Relaxed structures from a DFT study of N at the Σ5 (310)[001] symmetric tilt grain boundary in fcc Au

They can include metastable forms and reference structures, such as a clean host or a free molecule. Learned potentials proposed many of the starting structures, and made any amorphous part.

A periodic cell (Au73N), relaxed in r2SCAN with the first 13 atoms held:
74
Lattice="4.1245 6.5214 0 -4.1245 6.5214 0 0 0 24.7819" pbc="T T T"
Au 1.026 4.708 0.21
Au -3.099 6.746 0.444
Au -0.873 2.308 0.667
Au -1.187 8.827 0.663
Au 1.033 7.198 1.321
Au -1.129 5.269 1.932
Au 3.186 5.262 1.931
Au -1.05 7.106 22.863
Au 3.113 7.107 22.861
Au 1.032 2.493 23.344
Au 1.032 8.75 23.654
Au -1.59 4.627 24.039
Au -0.486 11.145 24.031
Au 1.024 9.77 2.438
Au 1.016 3.175 2.598
Au -1.075 7.762 3.269
Au 3.096 7.765 3.274
Au -3.107 5.803 3.871
Au 1.009 5.792 3.873
Au -1.082 3.826 4.514
Au -1.034 10.352 4.49
Au 0.994 1.859 5.198
Au 1.003 8.391 5.194
Au 3.056 6.388 5.838
Au -1.062 6.411 5.853
Au 0.982 4.443 6.477
Au 0.997 10.953 6.498
Au -1.07 9.02 7.107
Au -1.073 2.439 7.175
Au -3.186 7.007 7.828
Au 1.021 7.006 7.799
Au -1.101 5.008 8.433
Au 3.075 5.048 8.476
Au 1.011 3.086 9.073
Au 0.98 9.592 9.161
Au -1.073 7.583 9.614
Au 2.898 7.616 9.876
Au 0.95 5.636 10.44
Au -2.976 5.592 10.539
Au -0.976 3.679 11.083
Au -0.996 10.372 11.169
N -0.129 0.401 11.575
Au 0.646 8.107 11.706
Au -2.807 8.426 11.661
Au 1.03 4.398 12.973
Au 1.197 10.668 12.994
Au -0.976 6.383 13.398
Au 3.155 6.352 13.461
Au -2.977 8.22 14.369
Au 1.12 8.182 14.362
Au -0.94 10.171 14.816
Au -0.912 3.618 14.883
Au -2.976 5.551 15.478
Au 1.159 5.572 15.515
Au -0.94 7.464 16.224
Au 3.204 7.465 16.217
Au 1.121 2.933 16.903
Au 1.118 9.445 16.864
Au -0.934 4.838 17.521
Au -0.942 11.351 17.507
Au -3.015 6.739 18.154
Au 1.101 6.769 18.17
Au -0.975 2.171 18.845
Au -0.954 8.696 18.848
Au 1.098 10.588 19.443
Au 1.093 4.102 19.525
Au -0.928 6.037 20.148
Au 3.082 6.046 20.118
Au -3.051 7.999 20.721
Au 1.067 7.96 20.884
Au -1.029 3.341 21.545
Au -0.975 9.853 21.543
Au -3.086 5.39 21.867
Au 1.053 5.259 22.207

A periodic cell (Au74N), relaxed in r2SCAN with the first 13 atoms held:
75
Lattice="4.1245 6.5214 0 -4.1245 6.5214 0 0 0 24.7819" pbc="T T T"
Au 1.026 4.708 0.21
Au -3.099 6.746 0.444
Au -0.873 2.308 0.667
Au -1.187 8.827 0.663
Au 1.033 7.198 1.321
Au -1.129 5.269 1.932
Au 3.186 5.262 1.931
Au -1.05 7.106 22.863
Au 3.113 7.107 22.861
Au 1.032 2.493 23.344
Au 1.032 8.75 23.654
Au -1.59 4.627 24.039
Au -0.486 11.145 24.031
Au 1.037 9.802 2.397
Au 1.039 3.222 2.584
Au -1.048 7.819 3.239
Au 3.125 7.818 3.245
Au -3.092 5.9 3.816
Au 1.044 5.865 3.856
Au -1.035 3.933 4.478
Au -0.992 10.452 4.48
Au 1.042 1.997 5.148
Au 1.056 8.534 5.115
Au 3.099 6.547 5.794
Au -1.004 6.556 5.766
Au 1.062 11.126 6.434
Au 1.06 4.599 6.454
Au -1.007 2.679 7.11
Au -0.957 9.163 7.072
Au -3.082 7.246 7.701
Au 1.088 7.236 7.743
Au -1.063 5.342 8.304
Au 3.12 5.245 8.367
Au 1.198 3.22 9.043
Au 1.07 9.795 9.162
Au -0.9 7.839 9.686
Au 3.065 7.848 9.655
N 0.185 4.847 9.934
Au -3.161 5.858 10.286
Au 1.225 6.247 11.092
Au -1.015 10.582 11.08
Au -1.212 4.155 11.29
Au 1.036 1.761 11.472
Au -0.524 8.144 12.413
Au 2.559 8.186 12.44
Au 0.998 3.967 13.109
Au 0.941 10.467 13.087
Au 3.066 5.773 13.635
Au -1.106 5.78 13.711
Au -3.146 7.717 14.222
Au 0.992 7.608 14.601
Au -1.068 3.136 14.938
Au -1.083 9.651 14.939
Au -3.146 5.133 15.665
Au 1.004 5.067 15.718
Au -1.135 7.089 16.333
Au 3.127 7.09 16.325
Au 0.995 2.513 16.947
Au 1.004 9.081 16.97
Au -1.054 4.483 17.595
Au -1.064 10.999 17.597
Au 1.012 6.482 18.233
Au -3.12 6.435 18.291
Au -1.061 1.911 18.921
Au -1.044 8.431 18.916
Au 1.013 10.345 19.519
Au 1.011 3.881 19.569
Au -0.969 5.84 20.179
Au 3.005 5.837 20.18
Au -3.105 7.859 20.783
Au 1.021 7.8 20.917
Au -1.075 3.242 21.574
Au -0.999 9.76 21.567
Au -3.097 5.301 21.88
Au 1.03 5.211 22.244

A periodic cell (Au74N), relaxed in r2SCAN with the first 13 atoms held:
75
Lattice="4.1245 6.5214 0 -4.1245 6.5214 0 0 0 24.7819" pbc="T T T"
Au 1.026 4.708 0.21
Au -3.099 6.746 0.444
Au -0.873 2.308 0.667
Au -1.187 8.827 0.663
Au 1.033 7.198 1.321
Au -1.129 5.269 1.932
Au 3.186 5.262 1.931
Au -1.05 7.106 22.863
Au 3.113 7.107 22.861
Au 1.032 2.493 23.344
Au 1.032 8.75 23.654
Au -1.59 4.627 24.039
Au -0.486 11.145 24.031
Au 1.024 9.797 2.408
Au 1.018 3.226 2.582
Au -1.067 7.82 3.238
Au 3.103 7.817 3.247
Au -3.107 5.887 3.823
Au 1.024 5.879 3.851
Au -1.072 3.935 4.483
Au -1.035 10.454 4.479
Au 0.999 1.992 5.141
Au 1.013 8.542 5.123
Au 3.079 6.546 5.794
Au -1.062 6.561 5.767
Au 0.997 4.608 6.433
Au 0.994 11.127 6.462
Au -1.065 2.689 7.107
Au -1.112 9.171 7.072
Au 1.016 7.26 7.688
Au -3.163 7.241 7.754
Au -1.007 5.349 8.299
Au 3.062 5.258 8.373
Au 0.846 9.746 9.063
Au 0.988 3.293 9.162
Au 3.092 7.884 9.649
Au -1.16 7.852 9.678
N -2.249 4.853 9.933
Au 1.083 5.884 10.277
Au -3.303 6.28 11.039
Au -1.062 10.614 11.085
Au -0.854 4.183 11.298
Au 1.01 8.293 11.501
Au -0.499 1.686 12.426
Au -1.571 8.164 12.394
Au 1.112 3.97 13.098
Au 1.064 10.525 13.109
Au 3.113 5.802 13.631
Au -0.962 5.817 13.71
Au 1.08 7.744 14.237
Au -3.06 7.654 14.602
Au -0.992 3.168 14.937
Au -0.984 9.681 14.934
Au -3.067 5.109 15.722
Au 1.079 5.155 15.665
Au -0.945 7.116 16.333
Au 3.073 7.111 16.328
Au 1.066 9.06 16.907
Au 1.059 2.58 17.011
Au -0.993 4.505 17.593
Au -1.015 11.023 17.596
Au -3.071 6.476 18.259
Au 1.053 6.483 18.267
Au -1.032 1.932 18.923
Au -0.988 8.449 18.918
Au 1.051 10.366 19.496
Au 1.047 3.893 19.592
Au -0.957 5.851 20.183
Au 3.045 5.851 20.176
Au -3.08 7.859 20.777
Au 1.042 7.814 20.921
Au -1.062 3.249 21.574
Au -0.984 9.762 21.566
Au -3.091 5.302 21.88
Au 1.041 5.213 22.241

A periodic cell (Au74N), relaxed in r2SCAN with the first 13 atoms held:
75
Lattice="4.1245 6.5214 0 -4.1245 6.5214 0 0 0 24.7819" pbc="T T T"
Au 1.026 4.708 0.21
Au -3.099 6.746 0.444
Au -0.873 2.308 0.667
Au -1.187 8.827 0.663
Au 1.033 7.198 1.321
Au -1.129 5.269 1.932
Au 3.186 5.262 1.931
Au -1.05 7.106 22.863
Au 3.113 7.107 22.861
Au 1.032 2.493 23.344
Au 1.032 8.75 23.654
Au -1.59 4.627 24.039
Au -0.486 11.145 24.031
Au 1.022 9.783 2.42
Au 1.021 3.196 2.587
Au 3.102 7.799 3.248
Au -1.067 7.796 3.252
Au -3.104 5.853 3.839
Au 1.014 5.846 3.852
Au -1.071 3.9 4.466
Au -1.03 10.417 4.474
Au 1.009 8.48 5.148
Au 1.015 1.928 5.157
Au -1.046 6.506 5.827
Au 3.071 6.492 5.788
Au 1.012 4.53 6.423
Au 1.026 11.081 6.457
Au -1.048 2.607 7.074
Au -1.037 9.133 7.087
Au -3.173 7.23 7.738
Au 1.055 7.154 7.741
Au -0.943 5.131 8.38
Au 3.109 5.192 8.361
Au 1.117 9.856 9.095
Au 1.046 3.274 9.191
N -2.18 6.495 9.482
Au 3.158 7.827 9.687
Au -0.854 8.066 9.734
Au 1.135 5.862 10.357
Au -0.837 10.67 10.972
Au -1.1 4.262 11.089
Au -3.174 6.26 11.347
Au 1.219 8.294 11.591
Au -0.28 2.012 12.374
Au -1.438 8.387 12.468
Au 1.174 4.36 12.823
Au 1.036 10.542 13.156
Au 3.196 6.066 13.522
Au -1.006 5.899 13.627
Au 1.03 7.835 14.31
Au -3.026 7.753 14.592
Au -0.956 3.272 14.912
Au -1.049 9.835 14.931
Au 1.073 5.232 15.557
Au -3.065 5.181 15.72
Au -0.955 7.162 16.343
Au 3.071 7.182 16.293
Au 1.052 9.13 16.905
Au 1.053 2.65 16.994
Au -0.983 4.56 17.581
Au -1.036 11.09 17.57
Au -3.082 6.531 18.244
Au 1.055 6.53 18.243
Au -1.039 1.976 18.908
Au -0.995 8.498 18.918
Au 1.045 10.409 19.479
Au 1.047 3.929 19.586
Au -0.959 5.884 20.17
Au 3.044 5.877 20.163
Au -3.09 7.883 20.768
Au 1.043 7.841 20.915
Au -1.064 3.268 21.571
Au -0.987 9.778 21.567
Au -3.091 5.315 21.876
Au 1.036 5.227 22.234

A periodic cell (Au74N), relaxed in r2SCAN with the first 13 atoms held:
75
Lattice="4.1245 6.5214 0 -4.1245 6.5214 0 0 0 24.7819" pbc="T T T"
Au 1.026 4.708 0.21
Au -3.099 6.746 0.444
Au -0.873 2.308 0.667
Au -1.187 8.827 0.663
Au 1.033 7.198 1.321
Au -1.129 5.269 1.932
Au 3.186 5.262 1.931
Au -1.05 7.106 22.863
Au 3.113 7.107 22.861
Au 1.032 2.493 23.344
Au 1.032 8.75 23.654
Au -1.59 4.627 24.039
Au -0.486 11.145 24.031
Au 1.024 9.783 2.412
Au 1.034 3.176 2.58
Au -1.056 7.776 3.247
Au 3.115 7.769 3.252
Au -3.102 5.821 3.842
Au 1.035 5.802 3.846
Au -1.064 3.84 4.452
Au -1.02 10.361 4.497
Au 1.011 8.409 5.149
Au 1.039 1.885 5.157
Au -1.032 6.407 5.784
Au 3.088 6.43 5.81
Au 1.014 4.461 6.427
Au 1.023 10.974 6.459
Au -1.045 2.527 7.036
Au -1.026 9.005 7.147
Au -3.036 7.045 7.716
Au 0.967 7.053 7.749
Au 3.081 5.05 8.328
Au -1.044 5.066 8.401
Au 1.007 3.1 9.101
Au 1.055 9.59 9.148
Au 3.126 7.607 9.467
Au -1.148 7.741 9.801
Au 1.039 5.637 10.329
Au -3.034 5.734 10.387
Au -0.971 10.526 10.918
Au -1.02 3.861 11.082
N -0.129 6.984 11.583
Au 0.425 1.53 11.77
Au 1.734 8.051 11.778
Au -1.094 8.549 12.759
Au 0.984 10.655 12.935
Au 1.134 4.094 12.97
Au -0.973 5.86 13.437
Au 3.125 6.114 13.486
Au -3.189 7.995 14.472
Au 1.134 8.034 14.462
Au -1.003 3.478 14.907
Au -1.015 10.086 15.037
Au -3.009 5.406 15.547
Au 1.03 5.43 15.575
Au -1.011 7.364 16.249
Au 3.108 7.318 16.32
Au 1.049 9.332 16.941
Au 1.045 2.801 16.973
Au -0.994 4.728 17.568
Au -1.023 11.261 17.594
Au -3.063 6.645 18.198
Au 1.032 6.676 18.221
Au -1.034 2.094 18.9
Au -1.006 8.616 18.902
Au 1.048 10.518 19.493
Au 1.041 4.031 19.578
Au -0.965 5.978 20.164
Au 3.039 5.984 20.162
Au -3.088 7.948 20.75
Au 1.034 7.915 20.907
Au -1.061 3.31 21.571
Au -0.995 9.833 21.567
Au -3.094 5.369 21.884
Au 1.03 5.253 22.232

A periodic cell (Au74N), relaxed in r2SCAN with the first 13 atoms held:
75
Lattice="4.1245 6.5214 0 -4.1245 6.5214 0 0 0 24.7819" pbc="T T T"
Au 1.026 4.708 0.21
Au -3.099 6.746 0.444
Au -0.873 2.308 0.667
Au -1.187 8.827 0.663
Au 1.033 7.198 1.321
Au -1.129 5.269 1.932
Au 3.186 5.262 1.931
Au -1.05 7.106 22.863
Au 3.113 7.107 22.861
Au 1.032 2.493 23.344
Au 1.032 8.75 23.654
Au -1.59 4.627 24.039
Au -0.486 11.145 24.031
Au 1.031 9.78 2.41
Au 1.042 3.182 2.583
Au -1.045 7.776 3.246
Au 3.127 7.771 3.251
Au -3.093 5.82 3.838
Au 1.043 5.803 3.849
Au -1.039 3.843 4.455
Au -0.999 10.361 4.496
Au 1.032 8.417 5.146
Au 1.058 1.877 5.156
Au -1.018 6.411 5.786
Au 3.099 6.431 5.805
Au 1.046 4.454 6.442
Au 1.051 10.978 6.446
Au -1.009 2.529 7.037
Au -1.031 9.007 7.149
Au -3.027 7.053 7.737
Au 0.984 7.05 7.716
Au 3.107 5.054 8.325
Au -1.009 5.067 8.401
Au 1.013 3.079 9.14
Au 1.065 9.622 9.12
Au 3.072 7.607 9.469
Au -0.91 7.747 9.795
Au -3.099 5.658 10.316
Au 0.974 5.74 10.394
Au -1.081 10.539 10.918
Au -1.044 3.876 11.087
N -1.924 6.985 11.584
Au 0.349 1.559 11.773
Au 1.653 8.053 11.775
Au -0.961 8.558 12.753
Au 1.082 4.15 12.931
Au 0.934 10.627 12.976
Au -1.086 5.878 13.453
Au 3.075 6.123 13.477
Au 0.939 1.517 14.471
Au 1.127 7.983 14.466
Au -1.05 3.474 14.897
Au -1.053 10.088 15.034
Au -3.088 5.427 15.581
Au 0.951 5.402 15.553
Au 3.084 7.321 16.319
Au -1.047 7.362 16.253
Au 1.021 9.323 16.934
Au 1.015 2.805 16.977
Au -1.042 4.725 17.57
Au -1.066 11.258 17.591
Au -3.094 6.65 18.216
Au 1.004 6.668 18.204
Au -1.06 2.092 18.904
Au -1.026 8.613 18.901
Au 1.017 10.513 19.491
Au 1.014 4.032 19.576
Au -0.98 5.981 20.163
Au 3.022 5.98 20.162
Au -3.105 7.952 20.755
Au 1.024 7.912 20.906
Au -1.072 3.314 21.571
Au -1.006 9.832 21.564
Au -3.098 5.37 21.883
Au 1.029 5.253 22.23

A periodic cell (Au73N), relaxed in r2SCAN with the first 13 atoms held:
74
Lattice="4.1245 6.5214 0 -4.1245 6.5214 0 0 0 24.7819" pbc="T T T"
Au 1.026 4.708 0.21
Au -3.099 6.746 0.444
Au -0.873 2.308 0.667
Au -1.187 8.827 0.663
Au 1.033 7.198 1.321
Au -1.129 5.269 1.932
Au 3.186 5.262 1.931
Au -1.05 7.106 22.863
Au 3.113 7.107 22.861
Au 1.032 2.493 23.344
Au 1.032 8.75 23.654
Au -1.59 4.627 24.039
Au -0.486 11.145 24.031
Au 1.027 9.803 2.427
Au 1.03 3.239 2.603
Au -1.061 7.846 3.272
Au 3.108 7.844 3.265
Au -3.1 5.927 3.841
Au 1.015 5.915 3.878
Au -1.061 3.982 4.497
Au -1.023 10.51 4.5
Au 1.015 2.041 5.195
Au 1.009 8.586 5.168
Au 3.072 6.622 5.833
Au -1.052 6.624 5.867
Au 0.986 4.713 6.479
Au 1.034 11.232 6.504
Au -1.076 2.787 7.1
Au -1.053 9.336 7.099
Au -3.113 7.332 7.791
Au 0.984 7.338 7.801
Au 3.038 5.427 8.43
Au -1.042 5.43 8.564
Au 0.925 3.483 9.091
Au 0.977 10.022 9.165
Au 3.018 8.046 9.609
Au -1.081 8.118 9.627
Au -3.155 6.152 10.464
Au 0.681 6.176 10.773
Au -1.36 10.819 10.958
Au -1.141 4.055 11.133
Au 0.639 9.253 12.007
Au -1.891 8.058 12.197
Au -0.543 1.395 12.302
N 1.562 7.4 12.288
Au 0.94 3.907 13.015
Au 0.148 11.77 13.028
Au -1.178 5.633 13.567
Au 0.961 7.508 14.327
Au -3.111 7.619 14.576
Au -0.989 9.69 14.675
Au -1.069 3.057 14.876
Au 1.046 4.999 15.587
Au -3.092 5.002 15.657
Au -1.002 7.002 16.284
Au 3.046 6.994 16.276
Au 0.999 8.96 16.812
Au 1.034 2.485 16.982
Au -1.045 10.932 17.507
Au -1.04 4.406 17.566
Au -3.101 6.41 18.229
Au 1.027 6.397 18.201
Au -1.074 1.865 18.899
Au -1.002 8.382 18.886
Au 1.013 10.311 19.448
Au 1.032 3.837 19.542
Au 3.028 5.798 20.142
Au -0.968 5.803 20.152
Au -3.096 7.828 20.764
Au 1.031 7.776 20.901
Au -1.071 3.227 21.561
Au -0.994 9.74 21.554
Au -3.096 5.268 21.858
Au 1.036 5.197 22.219

A periodic cell (Au73N), relaxed in r2SCAN with the first 13 atoms held:
74
Lattice="4.1245 6.5214 0 -4.1245 6.5214 0 0 0 24.7819" pbc="T T T"
Au 1.026 4.708 0.21
Au -3.099 6.746 0.444
Au -0.873 2.308 0.667
Au -1.187 8.827 0.663
Au 1.033 7.198 1.321
Au -1.129 5.269 1.932
Au 3.186 5.262 1.931
Au -1.05 7.106 22.863
Au 3.113 7.107 22.861
Au 1.032 2.493 23.344
Au 1.032 8.75 23.654
Au -1.59 4.627 24.039
Au -0.486 11.145 24.031
Au 1.043 9.788 2.466
Au 1.046 3.215 2.609
Au -1.028 7.825 3.277
Au 3.133 7.815 3.277
Au -3.083 5.878 3.868
Au 1.044 5.887 3.896
Au -1.019 3.946 4.509
Au -0.995 10.466 4.522
Au 1.063 1.986 5.208
Au 1.058 8.548 5.189
Au -1.034 6.553 5.851
Au 3.125 6.555 5.861
Au 1.062 4.601 6.496
Au 1.042 11.147 6.567
Au -0.998 2.644 7.159
Au -0.986 9.252 7.186
Au 1.046 7.245 7.762
Au -3.002 7.312 7.826
Au -0.954 5.221 8.452
Au 2.986 5.336 8.508
Au 1.181 9.709 9.136
Au 1.018 3.257 9.189
N -0.057 0.354 9.547
Au -0.866 7.768 9.769
Au -2.83 5.636 10.563
Au 0.996 5.731 10.593
Au -0.997 10.416 10.957
Au -0.984 3.899 11.247
Au 0.228 1.469 11.45
Au 1.486 8.209 11.536
Au -1.181 8.126 12.494
Au 1.096 3.762 13.033
Au 2.849 6.014 12.976
Au 0.88 10.583 13.036
Au -1.017 5.676 13.643
Au -3.317 7.617 14.204
Au 1.01 7.723 14.274
Au -1.092 3.149 14.87
Au -1.036 9.717 14.938
Au 1.05 5.133 15.543
Au -3.146 5.173 15.617
Au -1.086 7.101 16.2
Au 3.041 7.098 16.199
Au 0.996 2.533 16.846
Au 1.009 9.074 16.866
Au -1.03 4.511 17.532
Au -1.079 11.035 17.532
Au -3.123 6.481 18.197
Au 1.002 6.491 18.165
Au -1.042 8.442 18.84
Au -1.066 1.934 18.86
Au 1.013 3.886 19.515
Au 1.008 10.366 19.451
Au -0.978 5.852 20.136
Au 3.009 5.853 20.129
Au -3.106 7.864 20.741
Au 1.019 7.815 20.883
Au -1.009 9.766 21.538
Au -1.073 3.246 21.556
Au -3.102 5.298 21.853
Au 1.028 5.214 22.21

A periodic cell (Au73N), relaxed in r2SCAN with the first 13 atoms held:
74
Lattice="4.1245 6.5214 0 -4.1245 6.5214 0 0 0 24.7819" pbc="T T T"
Au 1.026 4.708 0.21
Au -3.099 6.746 0.444
Au -0.873 2.308 0.667
Au -1.187 8.827 0.663
Au 1.033 7.198 1.321
Au -1.129 5.269 1.932
Au 3.186 5.262 1.931
Au -1.05 7.106 22.863
Au 3.113 7.107 22.861
Au 1.032 2.493 23.344
Au 1.032 8.75 23.654
Au -1.59 4.627 24.039
Au -0.486 11.145 24.031
Au 1.022 9.794 2.44
Au 1.015 3.216 2.613
Au -1.073 7.825 3.278
Au 3.097 7.826 3.275
Au -3.107 5.884 3.856
Au 1.011 5.895 3.887
Au -1.067 3.949 4.516
Au -1.05 10.476 4.514
Au 0.999 1.982 5.225
Au 1.01 8.567 5.173
Au 3.093 6.569 5.84
Au -1.078 6.582 5.878
Au 0.981 4.609 6.471
Au 1.033 11.149 6.525
Au -1.034 9.227 7.136
Au -1.067 2.705 7.208
Au 1.042 7.232 7.725
Au -3.21 7.301 7.887
Au 3.071 5.319 8.426
Au -0.919 5.293 8.501
Au 1.096 3.377 9.151
Au 1.113 10.093 9.312
N -2.127 6.661 9.623
Au -0.687 8.172 9.746
Au 2.853 7.848 9.774
Au -0.817 4.167 11.027
Au -1.084 10.847 10.995
Au -3.213 6.45 11.441
Au 1.051 6.432 11.498
Au -1.027 1.806 12.444
Au -0.997 8.347 12.436
Au 1.088 10.332 12.843
Au 1.1 3.789 12.986
Au -1.002 5.726 13.483
Au 3.179 5.738 13.52
Au -3.044 7.682 14.269
Au 1.049 7.68 14.286
Au -1.003 3.189 14.931
Au -0.985 9.716 14.935
Au -3.044 5.127 15.554
Au 1.067 5.135 15.569
Au -1.01 7.08 16.215
Au 3.13 7.083 16.201
Au 1.058 2.531 16.888
Au 1.058 9.052 16.862
Au -0.997 4.505 17.531
Au -1.009 11.026 17.526
Au -3.075 6.466 18.195
Au 1.051 6.486 18.184
Au -1.026 1.919 18.852
Au -1 8.444 18.859
Au 1.05 3.886 19.522
Au 1.053 10.357 19.455
Au -0.956 5.848 20.135
Au 3.042 5.843 20.128
Au -3.085 7.86 20.747
Au 1.043 7.813 20.89
Au -1.055 3.248 21.547
Au -0.994 9.76 21.541
Au -3.091 5.293 21.856
Au 1.035 5.216 22.212

A periodic cell (Au74), relaxed in r2SCAN with the first 13 atoms held:
74
Lattice="4.1245 6.5214 0 -4.1245 6.5214 0 0 0 24.7819" pbc="T T T"
Au 1.026 4.708 0.21
Au -3.099 6.746 0.444
Au -0.873 2.308 0.667
Au -1.187 8.827 0.663
Au 1.033 7.198 1.321
Au -1.129 5.269 1.932
Au 3.186 5.262 1.931
Au -1.05 7.106 22.863
Au 3.113 7.107 22.861
Au 1.032 2.493 23.344
Au 1.032 8.75 23.654
Au -1.59 4.627 24.039
Au -0.486 11.145 24.031
Au 1.029 9.783 2.431
Au 1.031 3.206 2.596
Au -1.029 7.8 3.275
Au 3.087 7.797 3.272
Au 1.025 5.88 3.833
Au -3.099 5.851 3.862
Au -1.122 3.886 4.476
Au -0.954 10.409 4.486
Au 1.025 1.884 5.104
Au 1.021 8.468 5.276
Au -1.011 6.508 5.888
Au 3.053 6.508 5.886
Au 1.017 4.451 6.21
Au 1.024 11.067 6.582
Au -1.017 2.675 7.208
Au -1.075 9.203 7.213
Au -3.109 7.275 7.677
Au 1.012 7.568 8.015
Au -0.511 5.18 8.36
Au 2.539 5.186 8.361
Au -3.114 5.092 9.349
Au 1.015 3.069 9.527
Au -1.216 7.504 9.79
Au 3.239 7.51 9.787
Au 1.012 9.128 10.452
Au -0.945 4.539 11.046
Au -1.161 11.059 11.047
Au 1.011 6.547 11.562
Au -3.113 6.609 11.719
Au -1.029 2.013 12.386
Au -1.07 8.535 12.387
Au 1.012 3.957 12.975
Au 1.013 10.492 12.994
Au -1.034 5.914 13.619
Au 3.061 5.915 13.617
Au -3.109 7.872 14.305
Au 1.015 7.854 14.301
Au -1.044 3.313 14.953
Au -1.048 9.834 14.952
Au -3.106 5.259 15.595
Au 1.017 5.265 15.604
Au 3.088 7.211 16.248
Au -1.051 7.211 16.252
Au 1.018 2.642 16.919
Au 1.019 9.165 16.892
Au -1.032 4.602 17.556
Au -1.052 11.123 17.553
Au -3.103 6.547 18.212
Au 1.023 6.578 18.213
Au -1.053 1.997 18.878
Au -1.026 8.518 18.879
Au 1.023 3.949 19.539
Au 1.024 10.426 19.472
Au 3.025 5.901 20.148
Au -0.972 5.903 20.155
Au -3.099 7.903 20.75
Au 1.028 7.855 20.905
Au -1.067 3.273 21.558
Au -1.001 9.793 21.552
Au -3.097 5.332 21.87
Au 1.034 5.229 22.223

A periodic cell (Au73N), relaxed in r2SCAN with the first 13 atoms held:
74
Lattice="4.1245 6.5214 0 -4.1245 6.5214 0 0 0 24.7819" pbc="T T T"
Au 1.026 4.708 0.21
Au -3.099 6.746 0.444
Au -0.873 2.308 0.667
Au -1.187 8.827 0.663
Au 1.033 7.198 1.321
Au -1.129 5.269 1.932
Au 3.186 5.262 1.931
Au -1.05 7.106 22.863
Au 3.113 7.107 22.861
Au 1.032 2.493 23.344
Au 1.032 8.75 23.654
Au -1.59 4.627 24.039
Au -0.486 11.145 24.031
Au 1.029 9.775 2.444
Au 1.026 3.186 2.6
Au -1.059 7.781 3.263
Au 3.109 7.782 3.268
Au -3.101 5.828 3.868
Au 1.028 5.819 3.875
Au -1.06 3.869 4.497
Au -1.019 10.386 4.497
Au 1.022 1.897 5.193
Au 1.023 8.434 5.194
Au 3.08 6.45 5.844
Au -1.035 6.462 5.832
Au 1.023 4.501 6.476
Au 1.012 11.017 6.501
Au -1.046 2.549 7.12
Au -1.047 9.069 7.127
Au -3.116 7.086 7.796
Au 1.021 7.08 7.807
Au -1.037 5.138 8.433
Au 3.061 5.127 8.488
Au 1 3.18 9.078
Au 0.994 9.717 9.108
Au -1.033 7.726 9.73
Au 3.048 7.696 9.717
Au -2.999 5.827 10.409
Au 0.968 5.751 10.525
Au -1.043 3.794 11.06
Au -1.175 10.216 11.125
Au 0.93 1.804 11.633
Au 1.043 8.335 11.615
N -0.056 11.723 12.052
Au -0.951 6.513 12.685
Au 2.923 6.64 13.041
Au 0.934 4.261 13.053
Au 1.342 10.721 13.234
Au -2.913 7.903 14.302
Au 0.946 8.016 14.328
Au -0.913 3.333 14.941
Au -1.034 10.009 14.874
Au 1.048 5.402 15.545
Au -3.07 5.387 15.662
Au 3.12 7.261 16.144
Au -1 7.276 16.251
Au 1.074 2.721 16.884
Au 1.055 9.269 16.86
Au -0.977 4.675 17.549
Au -1.037 11.206 17.544
Au -3.082 6.634 18.207
Au 1.056 6.661 18.177
Au -1.021 2.06 18.837
Au -0.994 8.588 18.879
Au 1.055 10.484 19.447
Au 1.051 3.995 19.524
Au 3.038 5.955 20.138
Au -0.948 5.947 20.151
Au -3.087 7.935 20.74
Au 1.048 7.895 20.889
Au -1.052 3.299 21.552
Au -0.989 9.81 21.554
Au -3.092 5.347 21.862
Au 1.043 5.239 22.215

A periodic cell (Au74), relaxed in r2SCAN with the first 13 atoms held:
74
Lattice="4.1245 6.5214 0 -4.1245 6.5214 0 0 0 24.7819" pbc="T T T"
Au 1.026 4.708 0.21
Au -3.099 6.746 0.444
Au -0.873 2.308 0.667
Au -1.187 8.827 0.663
Au 1.033 7.198 1.321
Au -1.129 5.269 1.932
Au 3.186 5.262 1.931
Au -1.05 7.106 22.863
Au 3.113 7.107 22.861
Au 1.032 2.493 23.344
Au 1.032 8.75 23.654
Au -1.59 4.627 24.039
Au -0.486 11.145 24.031
Au 1.03 9.767 2.428
Au 1.032 3.158 2.589
Au -1.054 7.748 3.259
Au 3.116 7.748 3.257
Au -3.095 5.776 3.863
Au 1.027 5.763 3.86
Au -1.053 3.802 4.485
Au -1.013 10.323 4.484
Au 1.03 1.819 5.173
Au 1.029 8.349 5.17
Au -1.03 6.357 5.82
Au 3.086 6.355 5.817
Au 1.031 4.388 6.454
Au 1.025 10.902 6.469
Au -1.032 2.408 7.099
Au -1.036 8.934 7.106
Au -3.098 6.942 7.77
Au 1.027 6.944 7.779
Au -1.036 4.972 8.412
Au 3.089 4.967 8.432
Au 1.028 3.008 9.048
Au 1.027 9.525 9.058
Au -1.038 7.531 9.71
Au 3.091 7.528 9.696
Au 0.996 5.547 10.391
Au -3.07 5.553 10.388
Au -1.037 3.616 11.023
Au -1.035 10.056 11.075
Au -3.076 8.112 11.576
Au 1.004 8.104 11.579
Au 3.086 6.01 12.33
Au -1.038 6.294 12.573
Au 0.945 4.249 12.973
Au 1.103 10.771 12.971
Au -1.039 1.95 13.429
Au -2.505 8.201 14.258
Au 0.419 8.196 14.254
Au -1.044 10.573 14.753
Au -1.038 4.179 14.983
Au -3.206 5.821 15.514
Au 1.12 5.823 15.532
Au 3.079 7.725 16.133
Au -1.04 7.467 16.461
Au 1.045 3.022 16.744
Au 1.002 9.558 16.712
Au 3.067 4.878 17.509
Au -1.005 4.883 17.647
Au -3.163 6.821 18.188
Au 1.084 6.867 18.222
Au -1.033 2.25 18.826
Au -1.028 8.753 18.926
Au 1.016 10.614 19.4
Au 1.051 4.121 19.516
Au 3.041 6.056 20.134
Au -0.955 6.08 20.18
Au -3.116 8.007 20.743
Au 1.061 7.995 20.901
Au -1.044 3.371 21.536
Au -1.002 9.869 21.561
Au -3.094 5.378 21.861
Au 1.045 5.272 22.222
